{"formula": "Cd2SeTe", "sg": "P-4m2", "xc": "DFT-PBEsol", "ΔE relative to Cm [meV/atom]": -2.72}
{"formula": "CSi", "sg": "P6_3/mmc", "xc": "DFT-PBE", "remark": "doubtful", "ΔE relative to Cm [meV/atom]": 61.07}